[SCAN+rVV10] HfN3NbTi in P3m1, trigonal (remark: doubtful: the result may have an error that comes from the set-up or the analysis): near-Fermi-level density of states (DOS, window half-width ≈ 0.4 eV) = 0.395 states/eV per atom
[GGA-PBEsol] (001)-oriented Hf2O6Ti surface in P42/mnm, tetragonal, 14.0 Å film: theoretical minimum direct energy gap = 2.630 eV